DFT results

Task: estimate the AM05 result for YPd4CuGa2 (space group P4/mmm) (remark: doubtful: it includes the strain energy of another functional's geometry).
Answer: formation energy per atom -0.60 eV atom⁻¹

Q: What does rSCAN give for Cd2SnSiBi4 (space group I-4)?
A: The calculated bandgap is 0.00 eV.

Task: estimate the HSE12 result for ZnTaVO6 (space group P1) ((001) plane strained biaxially by +1%).
Answer: calculated bandgap 4.59 eV

Q: What does PET-OMat-S (machine-learned potential) give for BaLa (space group P-3m1) (remark: without LO-TO splitting)?
A: The ω_max(Γ) is 101 cm^-1.